Simulation summary

Calculations on In on Sn's site next to In on Sn's site in rutile SnO2 (space group P42/mnm) (charge 0, spin 1, about Cs symmetry, nucleus: Sn with 6 O at 2.01 to 2.16 Å, 5.13 Å from the atom with the most spin) with HSE06 hybrid DFT (remark: the isotropic part lacks core polarization) yield a principal ¹¹⁹Sn hyperfine coupling constant of smallest magnitude of 56.6 MHz, an intermediate-magnitude principal component of the tin-119 hyperfine interaction of 60.2 MHz and a principal ¹¹⁹Sn hyperfine coupling constant of largest magnitude of 67.2 MHz.